Simulation summary

* wurtzite AlN, Ge substitutional on N, total spin moment of 1 μB in the 0 charge state and 0 μB in the -1 charge state: DFT-HSE06 (remark: such values missed their lab check) relaxation energy (charge 0, from the geometry of charge -1) 0.70 eV, Huang Rhys factor (charge 0, from the geometry of charge -1) 14, effective phonon energy (charge 0, along the 0/-1 configuration coordinate) 41 meV, relaxation energy (charge -1, from the geometry of charge 0) 0.71 eV, Huang Rhys factor (charge -1, from the geometry of charge 0) 14, effective phonon energy (charge -1, along the 0/-1 configuration coordinate) 42 meV
* α-quartz SiO₂ (P3₂21), Ir substitutional on Si, total spin moment of 2 μB in the -3 charge state and 1 μB in the -4 charge state: DFT-r2SCAN (remark: the spin is unsure; an unsure charge correction; such values missed their lab check) relaxation energy (charge -3, from the geometry of charge -4) 0.97 eV, Huang Rhys factor (charge -3, from the geometry of charge -4) 23, effective phonon energy (charge -3, along the -3/-4 configuration coordinate) 32 meV, relaxation energy (charge -4, from the geometry of charge -3) 1.02 eV, Huang Rhys factor (charge -4, from the geometry of charge -3) 24, effective phonon energy (charge -4, along the -3/-4 configuration coordinate) 33 meV
* diamond cubic Si (Fd-3m), Al on Si's site next to a vacancy of Si, net spin 0 μB at charge +1 and 1 μB at charge 0: DFT-r2SCAN (remark: such values missed their lab check) relaxation energy (charge +1, from the geometry of charge 0) 0.02 eV, Huang Rhys factor (charge +1, from the geometry of charge 0) 0.80, effective phonon energy (charge +1, along the +1/0 configuration coordinate) 26 meV, relaxation energy (charge 0, from the geometry of charge +1) 0.02 eV, Huang Rhys factor (charge 0, from the geometry of charge +1) 0.79, effective phonon energy (charge 0, along the +1/0 configuration coordinate) 26 meV
* β-Si₃N₄, Pt substitutional on Si, total spin moment of 1 μB in the -3 charge state and 0 μB in the -4 charge state: DD-r²SCAN (remark: an unsure charge correction; such values missed their lab check) relaxation energy (charge -3, from the geometry of charge -4) 1.24 eV, Huang Rhys factor (charge -3, from the geometry of charge -4) 46, effective phonon energy (charge -3, along the -3/-4 configuration coordinate) 23 meV, relaxation energy (charge -4, from the geometry of charge -3) 1.17 eV, Huang Rhys factor (charge -4, from the geometry of charge -3) 45, effective phonon energy (charge -4, along the -3/-4 configuration coordinate) 22 meV
* 4H-SiC (P6₃mc), Ta in an interstitial position, total spin moment of 1 μB in the 0 charge state and 0 μB in the -1 charge state: HISS (remark: such values missed their lab check) relaxation energy (charge 0, from the geometry of charge -1) 0.46 eV, Huang Rhys factor (charge 0, from the geometry of charge -1) 8.7, effective phonon energy (charge 0, along the 0/-1 configuration coordinate) 47 meV, relaxation energy (charge -1, from the geometry of charge 0) 0.42 eV, Huang Rhys factor (charge -1, from the geometry of charge 0) 7.4, effective phonon energy (charge -1, along the 0/-1 configuration coordinate) 49 meV
* α-Al₂O₃ (R3̄c), Au in an interstitial position, total spin moment of 1 μB in the +2 charge state and 0 μB in the +1 charge state: HISS (remark: the same atoms are lower as another defect; it has rearranged away from the named sites; such values missed their lab check) relaxation energy (charge +2, from the geometry of charge +1) 1.43 eV, Huang Rhys factor (charge +2, from the geometry of charge +1) 61, effective phonon energy (charge +2, along the +2/+1 configuration coordinate) 18 meV, relaxation energy (charge +1, from the geometry of charge +2) 1.79 eV, Huang Rhys factor (charge +1, from the geometry of charge +2) 82, effective phonon energy (charge +1, along the +2/+1 configuration coordinate) 18 meV
* InGaZnO₄ (P2/m), Se substitutional on O, cation-ordered structure, O site coordinated by 1 Ga + 3 In (mean distance 2.15 Å), total magnetic moment 0 μB for q = +4 and 1 μB for q = +3: HISS (remark: it has rearranged away from the named sites; one charge is never the lowest (negative U); an unsure charge correction; from an extrapolated curve; such values missed their lab check) relaxation energy (charge +3, from the geometry of charge +4) 1.74 eV, Huang Rhys factor (charge +3, from the geometry of charge +4) 68
* wurtzite GaN, complex formed by a N vacancy and a Ca substitutional on Ga, total spin moment of 0 μB in the +2 charge state and 1 μB in the +1 charge state: DFT-HSE06 (remark: such values missed their lab check) relaxation energy (charge +2, from the geometry of charge +1) 0.82 eV, Huang Rhys factor (charge +2, from the geometry of charge +1) 37, effective phonon energy (charge +2, along the +2/+1 configuration coordinate) 19 meV, relaxation energy (charge +1, from the geometry of charge +2) 0.91 eV, Huang Rhys factor (charge +1, from the geometry of charge +2) 38, effective phonon energy (charge +1, along the +2/+1 configuration coordinate) 21 meV
* monoclinic HfO₂ (P2₁/c), Ru in an interstitial position, total spin moment of 2 μB in the +2 charge state and 1 μB in the +1 charge state: DFT-HSE06 (remark: the spin is unsure; such values missed their lab check) relaxation energy (charge +2, from the geometry of charge +1) 0.87 eV, Huang Rhys factor (charge +2, from the geometry of charge +1) 18, effective phonon energy (charge +2, along the +2/+1 configuration coordinate) 40 meV, relaxation energy (charge +1, from the geometry of charge +2) 0.86 eV, Huang Rhys factor (charge +1, from the geometry of charge +2) 18, effective phonon energy (charge +1, along the +2/+1 configuration coordinate) 39 meV
* hexagonal La₂O₃, Mn substitutional on La, net spin moment: 3 μB for charge +1, 4 μB for charge 0, metastable defect configuration for charge +1: DFT-r2SCAN (remark: one charge is never the lowest (negative U); may be a broken-symmetry spin state; from an extrapolated curve; such values missed their lab check) relaxation energy (charge +1, from the geometry of charge 0) 1.80 eV
* argutite (GeO₂), Ti substitutional on Ge, total spin moment of 0 μB in the 0 charge state and 1 μB in the -1 charge state: HISS (remark: such values missed their lab check) relaxation energy (charge 0, from the geometry of charge -1) 0.96 eV, Huang Rhys factor (charge 0, from the geometry of charge -1) 12, effective phonon energy (charge 0, along the 0/-1 configuration coordinate) 74 meV, relaxation energy (charge -1, from the geometry of charge 0) 0.95 eV, Huang Rhys factor (charge -1, from the geometry of charge 0) 12, effective phonon energy (charge -1, along the 0/-1 configuration coordinate) 72 meV
* zinc-blende SiGe (F-43m), S on Si's site, an ordered alloy, net spin 1 μB at charge +1 and 0 μB at charge 0: DD-r²SCAN (remark: such values missed their lab check) relaxation energy (charge +1, from the geometry of charge 0) 0.03 eV, Huang Rhys factor (charge +1, from the geometry of charge 0) 0.97, effective phonon energy (charge +1, along the +1/0 configuration coordinate) 28 meV, relaxation energy (charge 0, from the geometry of charge +1) 0.03 eV, Huang Rhys factor (charge 0, from the geometry of charge +1) 0.95, effective phonon energy (charge 0, along the +1/0 configuration coordinate) 28 meV